DFT results

When the elementary step HCOOH* ⟶ CHOH* + O* on a Ru(0001) surface precovered with trimethylenemethane, C(CH2)3, at 2.9 nm⁻² (1.02 nm² cell, tmm: trimethylenemethane) is calculated with optB88-vdW//rev-vdW-DF2 (remark: the same calculation in rev-vdW-DF2 missed its lab check on clean surfaces' barriers; an adsorbed state may be short-lived; the barrier may be too high, as the path starts above the reactants' lowest state), the reverse activation barrier from the separately adsorbed products is 1.21 eV. When dissociation of adsorbed H2O2 into 2 adsorbed OH on Rh(111) at a Cl precoverage of 6.0 nm⁻² (1.01 nm² cell) is calculated with optB88-vdW//rev-vdW-DF2 (remark: the same calculation in rev-vdW-DF2 missed its lab check on clean surfaces' barriers; the saddle has no imaginary mode on a rigid slab; the saddle is mainly another motion than the bond's breaking), the reverse activation barrier from the separately adsorbed products is 2.26 eV. We ran RPBE//rev-vdW-DF2 on SiBr2* → SiBr* + Br* on Si-terminated NbSi2(10-12) with 15.6 Si/nm² preadsorbed (1.53 nm² cell) (remark: the surface itself rearranges; the layer rearranges into a lower form than its reference; an adsorbed state may be short-lived; the layer has a lower arrangement that the search missed; the layer is metastable) and found that its reverse activation barrier from the separately adsorbed products is 0.90 eV. We ran rev-vdW-DF2 on the reaction SiCl4* → SiCl3* + Cl* on Si-terminated NiSi2(111) precovered with 13.0 Si per nm² (1.15 nm² cell) (remark: this method missed its lab check on clean surfaces' barriers; the surface itself rearranges; the saddle is mainly another motion than the bond's breaking) and found that its reverse activation barrier from the separately adsorbed products is 1.47 eV. When H loss from AlH(CH3)2* to give Al(CH3)2* and H* on the Al-terminated (110) facet of Al3Ti already carrying 10.0 Cl adatoms per nm² (1.4 nm² cell) is calculated with RPBE//rev-vdW-DF2 (remark: the surface itself rearranges; the layer rearranges into a lower form than its reference; an adsorbed state may be short-lived; the layer has a lower arrangement that the search missed; the barrier may be far too high, as the path may not begin at the reactant's lowest pose; the saddle has no imaginary mode on a rigid slab; may include a further rebuilding of the surface), the reverse activation barrier from the separately adsorbed products is 1.02 eV. We ran optB88-vdW//rev-vdW-DF2 on dissociation of adsorbed SiH3CH3 into adsorbed CH3 and SiH3 on the Si-terminated (112) surface of tetragonal WSi2 carrying 14.5 Si adatoms per nm² (1.24 nm² cell) (remark: the same calculation in rev-vdW-DF2 missed its lab check on clean surfaces' barriers; the surface itself rearranges; an adsorbed state may be short-lived; the layer rearranges into a lower form than its reference; the search may have missed a lower arrangement of the layer) and found that its reverse activation barrier from the separately adsorbed products is 3.87 eV. We ran optB88-vdW//rev-vdW-DF2 on HCN* → CH* + N* on Si-terminated TaSi2(10-12) with 7.9 Si/nm² preadsorbed (1.53 nm² cell) (remark: the same calculation in rev-vdW-DF2 missed its lab check on clean surfaces' barriers; the surface itself rearranges) and found that its reverse activation barrier from the separately adsorbed products is 2.13 eV. We ran rev-vdW-DF2 on the reaction Si2H6* → 2 SiH3* on Ru/Si-terminated CsCl-type RuSi(110) precovered with 2.1 tmm per nm² (0.97 nm² cell, tmm: trimethylenemethane) (remark: this method missed its lab check on clean surfaces' barriers) and found that its reverse activation barrier from the separately adsorbed products is 1.28 eV, its transition-state energy referenced to the vapour-phase reactant is -1.80 eV and its change in transition-state energy from the clean surface, with both energies relative to the gas is 0.10 eV. We ran rev-vdW-DF2 on dissociation of adsorbed Si2H6 into 2 adsorbed SiH3 on Mo(321) at a Cl precoverage of 7.2 nm⁻² (1.11 nm² cell) (remark: this method missed its lab check on clean surfaces' barriers; the layer rearranges into a higher form than its reference, and a lower one may exist; only an estimate, as no saddle converged) and found that its reverse activation barrier from the separately adsorbed products is 3.01 eV and its transition-state energy referenced to the vapour-phase reactant is -0.70 eV. When the cleavage of SiH3Cl* into SiH2Cl* and H* on the (100) face of Co/Si-terminated CoSi predosed with 1.3 iPr-amd per square nanometre (1.56 nm² cell, iPr-amd: N,N'-diisopropylacetamidinate) is calculated with r2SCAN+rVV10//rev-vdW-DF2 (remark: the same calculation in rev-vdW-DF2 missed its lab check on clean surfaces' barriers; the slab's lower magnetic state isn't used), the reverse activation barrier from the separately adsorbed products is 0.70 eV and the transition-state energy referenced to the vapour-phase reactant is -1.58 eV. We ran rev-vdW-DF2 on the reaction AlH(CH3)2* → Al(CH3)2* + H* on Al/Sc-terminated Al3Sc(111) precovered with 10.3 Sc per nm² (1.16 nm² cell) (remark: this method missed its lab check on clean surfaces' barriers; the program warned about an electronic state) and found that its reverse activation barrier from the separately adsorbed products is 0.65 eV. When the reaction CH4* → CH3* + H* on Si-terminated IrSi(011) (axes b < a < c) precovered with 8.9 CH3 per nm² (1.57 nm² cell) is calculated with RPBE//rev-vdW-DF2 (remark: the layer has a lower arrangement that the search missed; counts from the reactant's rearranged layer; the top may be too high, as its layer is in a higher form than the reactant's), the reverse activation barrier from the separately adsorbed products is 1.32 eV, the transition-state energy referenced to the vapour-phase reactant is 2.76 eV and the change in transition-state energy from the clean surface, with both energies relative to the gas is 1.40 eV. We ran r2SCAN+rVV10//rev-vdW-DF2 on H loss from SiHCl3* to give SiCl3* and H* on the Si-terminated (110) facet of Mo3Si already carrying 8.9 C adatoms per nm² (1.35 nm² cell) (remark: the same calculation in rev-vdW-DF2 missed its lab check on clean surfaces' barriers; the surface itself rearranges; an adsorbed state may be short-lived; may include a further rebuilding of the surface) and found that its reverse activation barrier from the separately adsorbed products is 1.77 eV. When fluorine-assisted abstraction HCOOH* + F* → HCOO* + HF* on Ir(211) precovered with 12.8 F per nm² (1.09 nm² cell) is calculated with optB88-vdW//rev-vdW-DF2 (remark: the same calculation in rev-vdW-DF2 missed its lab check on clean surfaces' barriers; the layer rearranges into a higher form than its reference, and a lower one may exist; an adsorbed state may be short-lived), the reverse activation barrier from the separately adsorbed products is 0.77 eV. When SiH3Cl* dissociation into SiH2Cl* and H* on the Si-terminated (112) surface of tetragonal MoSi2 with 16.9 preadsorbed F atoms per nm² (1.24 nm² cell) is calculated with r2SCAN+rVV10//rev-vdW-DF2 (remark: the same calculation in rev-vdW-DF2 missed its lab check on clean surfaces' barriers; the surface itself rearranges; the layer rearranges into a higher form than its reference, and a lower one may exist; the layer has a lower arrangement that the search missed; may include a further rebuilding of the surface), the reverse activation barrier from the separately adsorbed products is 0.73 eV. We ran RPBE//rev-vdW-DF2 on the reaction AlH(CH3)2* → AlH(CH3)* + CH3* on Al-terminated RuAl(100) precovered with 1.9 dmbd per nm² (1.61 nm² cell, dmbd: 2,3-dimethylbutadiene) (remark: the program warned about an electronic state) and found that its reverse activation barrier from the separately adsorbed products is 1.03 eV.